First-principles data

crystal & space group & theory & result \\
\hline
Th2COSe(11-20) slab & #156 & r²SCAN & E_surf 1.21 J/m^2 \\
LaAu3C3 & #11 & r²SCAN & net magnetic moment μ 0.00 μ_B/atom \\